Calculated properties

Q: What does optB88-vdW//rev-vdW-DF2 give for cyclic surface species [CH(SiI2)CHCHCHCH] on the Si termination of Mo3Si(110) (remark: the same calculation in rev-vdW-DF2 missed its lab check)?
A: The formation energy (against HI(g), SiH4(g), CH4(g) and H2(g)) is 1.92 eV.

Task: estimate the HSE06-D3//r2SCAN+rVV10 result for MoO2Cl2 adsorbed on bare monoclinic ZrO2(-111) (coverage 0.75 per nm², intact) (remark: not checked against measurements; at best metastable, as a reacted form is lower in r2SCAN+rVV10).
Answer: adsorption energy (negative if bound) -3.12 eV

Q: What does hybrid DFT (HSE06) give for a carbon dangling bond (three silicon neighbors) with added fluorine near the interface between SiO2 and the polar faces of 4H-SiC (model 3) (0.9 Å into the 4H-SiC from interface 2, the C face, (000-1), of 4H-SiC against SiO2) (remark: one site in one model; shallow levels aren't counted; a lower structure may be missing)?
A: The stable charge across the gap of 4H-SiC is 0.00 e.

Task: estimate the DFT (r2SCAN) result for the bcc Mo(110) / 3 atomic planes of N-terminated rock-salt TiN(111) / fcc Cu(111) junction (listed from the bottom up, matched at 10:9:12 surface cells, strained by up to 1.9%, each crystal's close-packed rows turned from the last one's by 0° then 29°) (remark: an idealized interface).
Answer: interlayer spacing (between the TiN and the upper Cu) 1.76 Å, shortest N-Cu distance (between the TiN and the upper Cu) 1.94 Å and shortest Ti-Cu distance (between the TiN and the upper Cu) 2.81 Å

Task: estimate the DD-RSH-CAM result for interstitial Zn in Si2ON2 in Cmc21 (remark: a lower state may be missing; the host's gap may be too wide; this method missed its lab check).
Answer: transition level above valence band (+2/+1) 3.95 eV, transition level below conduction band (+2/+1) 4.16 eV, transition level above valence band (+1/0) 4.59 eV, transition level below conduction band (+1/0) 3.52 eV, transition level above valence band (0/-2) 7.07 eV and transition level below conduction band (0/-2) 1.03 eV

Task: estimate the r2SCAN+rVV10 result for XeF2 on clean Si0.5Ge0.5(100)-p(2×2) with buckled dimers (coverage 0.82 per nm², reacted: split into Xe (unbound) and 2 × F (on Si), 2 Xe-F bonds opened) (remark: one random arrangement of the alloy).
Answer: shortest bond from adsorbate F to surface Si 1.61 Å

Q: What does PBE0-D3(BJ)//ωB97X-D3(BJ) give for the gas-phase electron-impact dissociative ionization InBr3 + e⁻ → Br⁺ + InBr2 + 2e⁻ (remark: not checked against measurements)?
A: The thermochemical threshold energy at 0 K is 14.85 eV.

Task: estimate the rev-vdW-DF2 on r2SCAN+rVV10 geometries result for the reaction Si-Si + NH3 → Si-NH2 + H-Si of one molecule with one Si-Si bond in a-SiC:H with 42 at.% H (modeled as Si40C44H60) (at one 2.21 Å bond picked as typical, with the attacked Si bonded to 1 H, 2 C and 1 Si, and the leaving Si to 3 C and 1 Si at angles of 88°, 100° and 115° to the bond) (remark: the same calculation in r2SCAN+rVV10 missed its lab check on reaction energies; the glass is a bond-switching model; other bonds change too; the attacked bond doesn't fully break).
Answer: reaction energy (from the free gas and the empty glass, negative if favourable) 1.24 eV

Q: What does CCSD(T)//ωB97X-D3(BJ) give for the gas-phase dissociative electron attachment e⁻ + TiCpH2 → TiH2 + Cp⁻ (remark: not checked against measurements)?
A: The thermochemical threshold energy at 0 K is 2.62 eV.

Q: What does LAK on r2SCAN geometries give for a Ga atom (neighbours O at 1.82, 1.85 and 1.90 Å; nearest metal Ga at 3.11 Å; 1.86 Å from the defect) with the most spin in its sphere at an O vacancy (charge +1; the missing O was bonded to 1 Ga and 3 Zn; nearest metals Ga at 1.9 Å, Zn at 2.1 Å, Zn at 2.8 Å, Zn at 3.1 Å and Ga at 3.3 Å) in amorphous InGaZnO4 (cooled at 3 K/ps) (remark: a learned potential made the glass; it may ionize in a larger cell; this form is never the stable one in HSE06)?
A: The net s spin on the atom (in its PAW sphere) is 0.117 electrons, the net p spin on the atom (in its PAW sphere) is 0.113 electrons and the net d spin on the atom (in its PAW sphere) is -0.001 electrons.

Task: estimate the transition-state theory on r2SCAN+rVV10 result for tetrakis(ethylmethylamido)hafnium adsorbed on methylated a-SiO2 slab modeling SiOCH, bearing 2.8 Si-CH3 groups and 1.4 OH groups per nm² (1.45 nm² cell) (remark: not checked against measurements; one patch of a glass that a learned potential made; the slab may have a lower form).
Answer: Arrhenius activation energy of molecular desorption (250 °C) 1.00 eV, log10 of the prefactor of molecular desorption in s⁻¹ (250 °C) 20.4, log10 of the rate constant of molecular desorption in s⁻¹ (150 °C) 8.4, log10 of the rate constant of molecular desorption in s⁻¹ (250 °C) 10.7 and log10 of the rate constant of molecular desorption in s⁻¹ (350 °C) 12.3

Q: What does rev-vdW-DF2 give for the reaction NH* → H* + N* on Ru(0001) precovered with 9.8 NH per nm² (1.02 nm² cell) (remark: this method missed its lab check on clean surfaces' barriers; the layer rearranges into a higher form than its reference, and a lower one may exist)?
A: The activation barrier from the adsorbed reactant is 1.17 eV, the reverse activation barrier from the separately adsorbed products is 0.80 eV and the energy of the transition state less that on the clean surface, both relative to the gas is 1.17 eV.